Simulation summary

formula; symmetry; system; functional; remark; result
FeFrF6; R-3; keeping the FrOsF6 lattice; DFT-PBEsol; without LO-TO splitting; highest-frequency Γ mode without LO–TO splitting 662 cm-1
ZnNa4; I4/mmm; -; DFT-HSE06; doubtful; density of states within about 0.2 eV of the Fermi energy 0.482 states/eV per atom